Calculations on a neutral O-site vacancy (V_O) in corundum-type O₃Rh₂ (40-atom cell, Rh-rich) with DFT-PBE yield a defect formation energy of 1.54 eV.
Calculations on neutral interstitial Li (Liᵢ) in HfNbO₄ [#115] (24-atom cell, from the pure elements) with r2SCAN+rVV10 (remark: doubtful: it includes the strain energy of another functional's geometry) yield a defect formation energy of 0.69 eV.
Calculations on a neutral Sb-site vacancy (V_Sb) in BO₄Sb [#82] (24-atom cell, from the pure elements) with DFT-PBEsol yield a defect formation energy of 10.64 eV.
With SevenNet-0 (machine-learned potential), we obtain for a neutral Al-site vacancy (V_Al) in AlF₄Tl [#140] (24-atom cell, from the pure elements) a defect formation energy of 12.78 eV.
With SevenNet-l3i5 (machine-learned potential), we obtain for a neutral single vacancy (V_Ge) in hexagonal-diamond Ge [#194] (36-atom cell, from the pure elements) a defect formation energy of 1.52 eV. Measurements on Ge (diamond cubic, Fd-3m) find a vacancy formation energy of 2 eV (approximate, charged vacancies, quenching).
Calculations on a neutral Al-site vacancy (V_Al) in Al₂N₄ScY [#166] (32-atom cell, from the pure elements) with DFT-PBEsol yield a defect formation energy of 8.16 eV.
Calculations on a neutral S-site vacancy (V_S) (site 4 of 5) in ordered Hg₀.₄Zn₀.₆S [#8] (30-atom cell, from the pure elements) with MACE-MPA-0 (machine-learned potential) yield a defect formation energy of 2.01 eV.
With DFT-r2SCAN, we obtain for a neutral O-site vacancy (V_O) (next to 2 Li and 4 Mg) in LiMg₆MnO₈ [#123] (32-atom cell, from the pure elements) (remark: doubtful: it includes the strain energy of another functional's geometry) a defect formation energy of 6.00 eV.
Calculations on a neutral As-site vacancy (V_As) (site 1 of 3) in ordered AlP₀.₂Sb₀.₂As₀.₆ [#1] (30-atom cell, from the pure elements) with DFT-PBEsol yield a defect formation energy of 3.68 eV.
Calculations on a neutral Cd-site vacancy (V_Cd) (4-fold site) in Cd₂IP [#156] (36-atom cell, from the pure elements) with DFT-PBEsol yield a defect formation energy of 0.91 eV.
With PBE+D3(BJ), we obtain for neutral antisite S on the Sn sublattice (S_Sn) in PtS₆Sn₂ [#164] (36-atom cell, from the pure elements) a defect formation energy of 2.73 eV.
Calculations on a neutral Sb-site vacancy (V_Sb) in anti-La2O3-type Mg₃Sb₂ (under -1.5% of biaxial strain in the (0001) plane, 45-atom cell, Mg-rich) with LAK (remark: doubtful: it includes the strain energy of another functional's geometry) yield a defect formation energy of 1.31 eV.
With DFT-r2SCAN, we obtain for the neutral C self-interstitial (Cᵢ) in C₆Y [#194] (42-atom cell, C-rich) (remark: doubtful: it includes the strain energy of another functional's geometry) a defect formation energy of 2.42 eV.
With PET-OMAD-S (machine-learned potential), we obtain for a neutral Cu interstitial in Ge9Si [R3m] (40-atom cell, Si-rich) a defect formation energy of 1.38 eV.
Calculations on a neutral O-site vacancy (V_O) (next to 2 Ti) in NbO₆Sr₂Ti [#123] (30-atom cell, from the pure elements) with DFT-PBE (remark: doubtful: it includes the strain energy of another functional's geometry) yield a defect formation energy of 6.03 eV.
Calculations on a neutral O-site vacancy (V_O) (next to 2 Si and 1 Sn) in ordered Sn₀.₂₅Si₀.₇₅O₂ [#65] (24-atom cell, from the pure elements) with DFT-r2SCAN yield a defect formation energy of 5.12 eV.
Calculations on a neutral Ru-site vacancy (V_Ru) in RuTe₂ [#205] (24-atom cell, Te-rich) with DFT-PBEsol yield a defect formation energy of 1.21 eV.
Calculations on a neutral S-site vacancy (V_S) (site 1 of 2) in 4H-SZn (32-atom cell, Zn-rich) with DFT-PBEsol yield a defect formation energy of 2.11 eV.
Calculations on a neutral N-site vacancy (V_N) in CNNb₂ [#164] (under +2% of biaxial strain in the (0001) plane, 36-atom cell, from the pure elements) with PET-MAD-S 1.6 (machine-learned potential) yield a defect formation energy of 2.14 eV.
With PBEsol+D3(BJ), we obtain for neutral antisite As on the P sublattice (As_P) in ordered AlAs₀.₅P₀.₅ [#115] (32-atom cell, from the pure elements) (remark: doubtful: it includes the strain energy of another functional's geometry) a defect formation energy of 0.17 eV.
With MACE-MPA-0 (machine-learned potential), we obtain for a neutral Cu-site vacancy (V_Cu) in Cu₂O [#224] (24-atom cell, O-rich) a defect formation energy of -0.64 eV.
With DFT-r2SCAN, we obtain for a neutral Mo-site vacancy (V_Mo) in CMo₂NTi₂ [#119] (30-atom cell, from the pure elements) (remark: doubtful: it includes the strain energy of another functional's geometry) a defect formation energy of 2.12 eV.
With DFT-r2SCAN, we obtain for neutral antisite S on the Se sublattice (S_Se) (site 1 of 4) in ordered Hf₀.₇₅Ti₀.₂₅SSe [#156] (48-atom cell, from the pure elements) (remark: doubtful: it includes the strain energy of another functional's geometry) a defect formation energy of -0.52 eV.
With DFT-PBE, we obtain for neutral antisite Ti on the Zr sublattice (Ti_Zr) in ordered Zr₀.₅Ti₀.₅O₂ [#30] (24-atom cell, from the pure elements) a defect formation energy of 1.35 eV.
Calculations on a neutral H interstitial in cubic SrTiO3 [Pm-3m] (40-atom cell, from the pure elements) with PET-OMat-S+D3(BJ) (machine-learned potential) yield a defect formation energy of 3.10 eV.
Calculations on neutral interstitial H (Hᵢ) in TiP-type AsZr [#194] (32-atom cell, Zr-rich) with SevenNet-l3i5 (machine-learned potential) yield a defect formation energy of 0.41 eV.
With r2SCAN+D3(BJ), we obtain for the neutral Al self-interstitial (Alᵢ) in ordered Ga₀.₂Al₀.₈As₀.₆Sb₀.₄ [#8] (30-atom cell, from the pure elements) (remark: doubtful: it includes the strain energy of another functional's geometry) a defect formation energy of 2.81 eV.
Calculations on a neutral Hf vacancy in HfZrO4 [Cmmm] (24-atom cell, from the pure elements) with DFT-PBE (remark: doubtful: it includes the strain energy of another functional's geometry) yield a defect formation energy of 15.35 eV.
Calculations on a neutral B-site vacancy (V_B) (site 2 of 2) in ordered TiTa₀.₅Nb₀.₅B₄ [#47] (24-atom cell, from the pure elements) with PET-OMAD-S (machine-learned potential) yield a defect formation energy of 1.74 eV.
With DFT-PBEsol, we obtain for neutral interstitial Li (Liᵢ) in B3 BeSe (32-atom cell, Be-rich) (remark: doubtful) a defect formation energy of 1.49 eV.
Calculations on a neutral Hf-on-Nb antisite in Hf2Ti2NbN5 [R3m] (40-atom cell, from the pure elements) with DFT-PBEsol yield a defect formation energy of -1.41 eV.
Calculations on a neutral La-site vacancy (V_La) in AgLaSb₂ [#129] (32-atom cell, from the pure elements) with DFT-PBEsol yield a defect formation energy of 4.85 eV.